DFT results

crystal; space group; case; functional; result; experiment
Pr2NiTiO6; Fm-3m; -; PBEsol; "crystal density 7.147 g/cm³; mean nearest-neighbour distance 2.069 Å; lattice parameter a 7.664 Å; average distance from the Ni site to its 6 nearest neighbors 1.925 Å"; -
WBiBr; P-6m2; -; PBE+D3(BJ); "crystal density 11.57 g/cm³; mean nearest-neighbour distance 2.794 Å; lattice parameter a 3.251 Å; cell length c 14.82 Å; average distance from the Bi site to its 3 nearest neighbors 2.907 Å"; -
zinc-blende aluminum arsenide; No. 216; -2% biaxial strain in the (001) plane; PBE; "crystal density 3.673 g/cm³; mean nearest-neighbour distance 2.465 Å; min. Al–1NN distance 2.465 Å; longest Al–X distance (X = first-shell neighbor) 2.465 Å; ε⊥ (normal to the (001) plane) 1.854 %"; unstrained AlAs (zincblende, F-43m): density = 3.76 g/cm³
Sn₂STe; No. 59; -; PBEsol; "crystal density 6.025 g/cm³; mean nearest-neighbour distance 2.910 Å; lattice parameter a 4.242 Å; b 6.079 Å; cell length c 8.487 Å; average distance from the Sn site to its 6 nearest neighbors 3.017 Å"; -
SnC (tin carbide); No. 186; started as P63mc (form 1); PBE; "crystal density 6.605 g/cm³; mean nearest-neighbour distance 2.200 Å; lattice parameter a 3.594 Å; cell length c 11.75 Å; shortest Sn nearest-neighbor distance 2.200 Å"; -
Li₂PbWO₆; No. 83; -; PBEsol; "crystal density 6.951 g/cm³; mean nearest-neighbour distance 2.017 Å; lattice parameter a 5.497 Å; cell length c 3.960 Å; average distance from the Pb site to its 6 nearest neighbors 2.123 Å"; -
ScAlN₂; No. 123; -; PBE; "crystal density 4.066 g/cm³; mean nearest-neighbour distance 2.166 Å; lattice parameter a 3.063 Å; cell length c 4.352 Å; average distance from the Al site to its 6 nearest neighbors 2.169 Å"; -
Zn₂PCl; No. 156; -; r2SCAN; "crystal density 3.640 g/cm³; mean nearest-neighbour distance 2.331 Å; lattice parameter a 3.949 Å; cell length c 6.661 Å; mean radius of the first coordination shell around the zinc site 2.276 Å"; -
GeTe (germanium telluride); No. 62; -; rVV10; "crystal density 5.707 g/cm³; mean nearest-neighbour distance 2.894 Å; lattice parameter a 12.32 Å; b 4.282 Å; cell length c 4.418 Å; average distance from the Te site to its 3 nearest neighbors 2.901 Å"; GeTe (rhombohedral, R3m): density = 6.19 g/cm³
Na₂Co₃P₂Cl₂; No. 15; -; PBEsol; "crystal density 3.939 g/cm³; mean nearest-neighbour distance 2.367 Å; lattice parameter a 5.251 Å; b 24.92 Å; cell length c 5.244 Å; conventional-cell β 119.1 degrees"; -
Sn₄Se₅S₃; No. 156; -; PBE+D3(BJ); "crystal density 5.496 g/cm³; mean nearest-neighbour distance 2.652 Å; lattice parameter a 7.539 Å; cell length c 5.928 Å"; -
BeHgZn₂Te₄; No. 5; -; PBEsol; "crystal density 6.328 g/cm³; mean nearest-neighbour distance 2.591 Å; lattice parameter a 8.549 Å; b 24.44 Å; cell length c 6.043 Å; conventional-cell β 135.0 degrees"; -
Ga₄PAsSb₂; No. 82; -; LDA; "crystal density 5.427 g/cm³; mean nearest-neighbour distance 2.431 Å; lattice parameter a 5.783 Å; cell length c 11.49 Å; average distance from the Ga site to its 4 nearest neighbors 2.504 Å"; -
GaAlSb₂; No. 46; -; PBEsol; "crystal density 4.878 g/cm³; mean nearest-neighbour distance 2.655 Å; lattice parameter a 8.685 Å; b 8.685 Å; cell length c 12.28 Å"; -
Sr₃Te₂O₉; No. 167; -; LDA; "crystal density 6.070 g/cm³; mean nearest-neighbour distance 2.075 Å; lattice parameter a 9.669 Å; cell length c 13.42 Å; average distance from the Te site to its 3 nearest neighbors 1.865 Å"; -
Ni₂GeSi; No. 26; -; PBEsol; "crystal density 7.259 g/cm³; mean nearest-neighbour distance 2.292 Å; lattice parameter a 3.378 Å; b 5.648 Å; cell length c 5.230 Å; average distance from the Ni site to its 10 nearest neighbors 2.506 Å"; -
KRbInNaCl₆; No. 216; -; r2SCAN; "crystal density 2.811 g/cm³; mean nearest-neighbour distance 2.762 Å; lattice parameter a 10.39 Å; average distance from the Na site to its 6 nearest neighbors 2.685 Å"; -
NbSnS₄; No. 187; -; PBE+D3(BJ); "crystal density 4.701 g/cm³; mean nearest-neighbour distance 2.537 Å; lattice parameter a 3.442 Å; cell length c 11.70 Å; average distance from the Sn site to its 6 nearest neighbors 2.575 Å"; -
La₂ScRuO₆; No. 123; -; PBEsol; "crystal density 6.889 g/cm³; mean nearest-neighbour distance 2.140 Å; lattice parameter a 3.967 Å; cell length c 7.965 Å; average distance from the Sc site to its 6 nearest neighbors 1.995 Å"; -
Pt4C; Pm-3m; -; PBE; "crystal density 18.23 g/cm³; mean nearest-neighbour distance 2.254 Å; lattice parameter a 4.164 Å; mean radius of the first coordination shell around the platinum site 2.657 Å"; -
Au2Ga2S3Se; P3m1; -; PBE+D3(BJ); "crystal density 6.793 g/cm³; mean nearest-neighbour distance 2.496 Å; lattice parameter a 4.307 Å; cell length c 10.78 Å; average distance from the Au site to its 4 nearest neighbors 2.500 Å"; -
LaCu2Si; R-3m; -; PBEsol; "crystal density 6.803 g/cm³; mean nearest-neighbour distance 2.552 Å; lattice parameter a 4.062 Å; average distance from the Cu site to its 6 nearest neighbors 2.474 Å"; -
ScWSiGe; No. 26; -; PBEsol; "crystal density 8.626 g/cm³; mean nearest-neighbour distance 2.575 Å; lattice parameter a 4.066 Å; b 4.967 Å; cell length c 6.282 Å; average distance from the W site to its 7 nearest neighbors 2.662 Å"; -
infinite-layer SrFeO₂; -; spins alternating (110) planes; PBE; "crystal density 5.213 g/cm³; mean nearest-neighbour distance 2.159 Å"; -